Simulation summary

Calculations on K1 P2 Rb1 Zn2 (space group P-3m1, no. 164) with PET-OMAD-S (machine-learned potential) yield a modulus of rigidity (Hill average) of 28.36 GPa, a polycrystalline Young's modulus (Hill) of 68.51 GPa, an elastic stiffness c11 of 117.1 GPa, an elastic stiffness c12 of 32.41 GPa, an elastic stiffness c13 of 9.83 GPa and an elastic stiffness c33 of 50.79 GPa.

Calculations on Al1 As1 Ga3 Sb3 (space group Pmm2, no. 25) with PET-OMat-S (machine-learned potential) yield a modulus of rigidity (Hill average) of 30.52 GPa, a polycrystalline Young's modulus (Hill) of 75.75 GPa, a Poisson's ratio (Voigt–Reuss–Hill average) of 0.241, a Vickers hardness (empirical model) of 4.609 GPa, a polycrystalline longitudinal sound velocity of 4.247 km s⁻¹ and an aggregate shear-wave velocity VS of 2.482 km s⁻¹.

With PBEsol, we obtain for Cu1 O2 Rb5 Te1 (space group P4/mmm, no. 123) a modulus of rigidity (Hill average) of 9.38 GPa, a polycrystalline Young's modulus (Hill) of 24.67 GPa, an elastic stiffness c11 of 40.48 GPa, an elastic stiffness c12 of 8.82 GPa and an elastic stiffness c13 of 14.21 GPa.

With PET-MAD-S 1.6 (machine-learned potential), we obtain for Ge2 Pd1 Pt1 (space group Pmn21, no. 31) a modulus of rigidity (Hill average) of 53.77 GPa, a polycrystalline Young's modulus (Hill) of 141.8 GPa, a maximum phonon frequency at Γ (simulation cell) of 236.1 cm⁻¹, an E_mix (ref. PtGe and PdGe, both Pnma) of -18.90 meV atom⁻¹, a Poisson's ratio (Voigt–Reuss–Hill average) of 0.319 and a polycrystalline longitudinal sound velocity of 4.213 km s⁻¹.

With PBEsol, we obtain for Cd2 O1 Te1 (space group Pnma, no. 62) a modulus of rigidity (Hill average) of 8.84 GPa, a polycrystalline Young's modulus (Hill) of 25.26 GPa, a Poisson's ratio (Voigt–Reuss–Hill average) of 0.428, a polycrystalline longitudinal sound velocity of 3.190 km s⁻¹, an aggregate shear-wave velocity VS of 1.132 km s⁻¹ and a θD^el of 136.3 K.

Calculations on Ca2 Se1 Te1 (space group P-6m2, no. 187) with r²SCAN yield a modulus of rigidity (Hill average) of 9.39 GPa, a polycrystalline Young's modulus (Hill) of 25.84 GPa and a Poisson's ratio (Voigt–Reuss–Hill average) of 0.376.

Calculations on C1 N3 Nb1 Ta3 (space group P3m1, no. 156) with PET-OMat-S (machine-learned potential) yield a modulus of rigidity (Hill average) of 198.8 GPa, a polycrystalline Young's modulus (Hill) of 494.2 GPa, an elastic stiffness c11 of 577.9 GPa, an elastic stiffness c12 of 172.7 GPa, an elastic stiffness c13 of 167.4 GPa and an elastic stiffness c33 of 729.8 GPa.

Calculations on Hf4GaPbAs6 (space group I-42m) with PET-OMat-S (machine-learned potential) yield a modulus of rigidity (Hill average) of 47.50 GPa, a polycrystalline Young's modulus (Hill) of 123.4 GPa, an elastic stiffness c11 of 219.3 GPa, an elastic stiffness c12 of 25.08 GPa, an elastic stiffness c13 of 60.53 GPa and an elastic stiffness c33 of 189.5 GPa.